DFT results

At the DFT-r2SCAN level, Mg on Ga's site next to interstitial Li in zinc-blende GaAs (F-43m) (charge 0) (remark: such values missed their lab check; one k-point can split like atoms by about 0.3 eV) shows an As 3d core-electron binding energy shift ΔCEBE referenced to defect-free bulk (initial-state model, mean of 2 atoms at a distance of 2.1 Å from the defect centre) of -0.33 eV, an As 3d core-electron binding energy shift ΔCEBE referenced to defect-free bulk (initial-state model, mean of 2 atoms at a distance of 3.5 Å from the defect centre) of -0.56 eV and an As 3d core-electron binding energy shift ΔCEBE referenced to defect-free bulk (initial-state model, mean of 2 atoms at a distance of 3.6 Å from the defect centre) of 0.15 eV.